Computed values

reaction Mo(CH2CHCH2)Cp(CO)2* → MoCp(CO)2* + CH2CHCH2* on Mo(110) precovered with 4.6 H per nm², A = 1.75 nm²; r2SCAN+rVV10//rev-vdW-DF2 (remark: the same calculation in rev-vdW-DF2 missed its lab check on clean surfaces' barriers; only an estimate, as no saddle converged); TS energy vs. gas-phase reactant: -5.58 eV
the reaction RuO4* → RuO3* + O* on Ru(0001) precovered with 7.9 NH per nm², 1.02 nm² cell; rev-vdW-DF2 (remark: this method missed its lab check on clean surfaces' barriers; the layer rearranges into a higher form than its reference, and a lower one may exist); TS energy vs. gas-phase reactant: -3.49 eV
reaction Rh(EtCp)(chd)* → Rh(EtCp)* + chd* on Rh(111), chd: 1,3-cyclohexadiene; RPBE//rev-vdW-DF2 (remark: a much lower path may exist; DFT didn't follow the whole path); TS energy vs. gas-phase reactant: 3.33 eV